Simulation summary

Si(O)–S–Si dimer capped with H (left) and OH (right) at a strain of +1.5% by Quantum ESPRESSO (PBE, equivalent core) => Si 2p shift of the right atom 1.12 eV
Si–Si(O)(O) dimer bearing HS– (left) and –CH3 (right) groups and subjected to −0.5% strain by VASP (PBE, half hole) => Si 2p shift of the right atom 2.31 eV